Simulation summary

[PBEsol] ordered W0.25Mo0.75N [P2/m, #10], uniaxial strain ε = +0.5% along [010]: V/N = 10 Å³ per atom
[PET-OMAD-S (machine-learned potential)] ordered W0.5Mo0.5N [P-3m1, #164], uniaxial strain ε = +3% along [1-100]: V/N = 10 Å³ per atom